r²SCAN predicts that Al2InB3As6 (Cm, #8) has a mean distance from As to its 3 nearest neighbours of 2.256 Å. GGA-PBE gives B4AlSb2As3 (Imm2, #44) a mean distance from As to its 3 nearest neighbours of 2.175 Å.